First-principles data

* a single N adatom on bare θ-TaN(0001), ending in Ta: rev-vdW-DF2 height above the clean surface's outermost atom (at the easiest hop's saddle) 1.21 Å